Q: What does r²SCAN give for an Sb atom dissolved interstitially in amorphous W4N (relaxed from the largest voids, mean over sites) (remark: this method missed its lab check; a learned potential made the glass; single hops understate the barrier to diffusion)?
A: The smallest single-jump activation barrier is 1.97 eV and the solution energy at the transition state of the lowest-barrier hop (bulk Sb reference) is 3.83 eV.

Task: estimate the r²SCAN result for an Sb atom dissolved interstitially in amorphous TaC (relaxed from the largest voids, mean over sites) (remark: this method missed its lab check; a learned potential made the glass; the glass settled further at some sites; some hops end in hardly any well; single hops understate the barrier to diffusion).
Answer: smallest single-jump activation barrier 2.40 eV and solution energy at the transition state of the lowest-barrier hop (bulk Sb reference) 4.22 eV

Q: What does PBEsol on r2SCAN geometries give for an Si atom dissolved interstitially in amorphous Cu50Zr50 (relaxed from the largest voids, mean over sites) (remark: the same calculation in r2SCAN missed its lab check; a learned potential made the glass; single hops understate the barrier to diffusion)?
A: The smallest single-jump activation barrier is 0.86 eV.

Q: What does r²SCAN give for an extra Zr atom in amorphous MoN (relaxed from the largest voids, mean over sites) (remark: this method missed its lab check; a learned potential made the glass; a lower path may be missing; the glass settled further at some sites; some hops don't start from their lowest state; single hops understate the barrier to diffusion)?
A: The smallest single-jump activation barrier is 1.82 eV and the solution energy at the transition state of the lowest-barrier hop (bulk Zr reference) is -0.79 eV.

Q: What does RPBE on r2SCAN geometries give for an K atom dissolved interstitially in amorphous W2C (relaxed from the largest voids, mean over sites) (remark: the same calculation in r2SCAN missed its lab check; a learned potential made the glass; other atoms move most in some hops; single hops understate the barrier to diffusion)?
A: The smallest single-jump activation barrier is 2.84 eV.

Task: estimate the r²SCAN result for an extra Sb atom in amorphous Ru50Ti50 (relaxed from the largest voids, mean over sites) (remark: this method missed its lab check; a learned potential made the glass; single hops understate the barrier to diffusion).
Answer: smallest single-jump activation barrier 0.89 eV

Task: estimate the PBEsol on r2SCAN geometries result for an K atom dissolved interstitially in amorphous Cu50Ta50 (relaxed from the largest voids, mean over sites) (remark: the same calculation in r2SCAN missed its lab check; a learned potential made the glass; single hops understate the barrier to diffusion).
Answer: smallest single-jump activation barrier 1.42 eV